| crystal | space group | system | theory | result |
|---|---|---|---|---|
| ordered Cd0.5Zn0.5Se | P3m1, #156 | at the lattice parameters of MgZnSe2 | PBEsol | average nearest-neighbour interatomic distance 2.461 Å; ⟨d⟩ from the Cd site to its 4 NNs 2.573 Å |
| AlB2-type niobium diboride | P6/mmm, #191 | under biaxial strain of -1% in the (11-20) plane | PBE | N(E) within ~0.2 eV of EF 0.345 states/eV per atom; mean Fermi speed 7.989 10⁵ m/s; direction-averaged Drude plasma frequency 8.329 eV; orientationally averaged ρλ figure of merit 6.255 10⁻¹⁶ Ω m²; strain energy 3.899 meV atom⁻¹; average in-plane stress (tensile positive) -6.473 GPa |
| fluorite-type In2Au | - | - | PET-OMAD-S (machine-learned potential) | VRH shear modulus G 15.23 GPa; Hill-averaged Young's modulus 42.50 GPa; elastic constant C11 85.27 GPa; elastic constant C12 58.80 GPa; elastic constant C44 16.73 GPa; Poisson's ratio (Hill) 0.395 |
| B2NAs | P-4m2, #115 | under biaxial strain of +2% in the (100) plane | r2SCAN | strain energy 12.05 meV atom⁻¹; average in-plane stress (tensile positive) 9.977 GPa |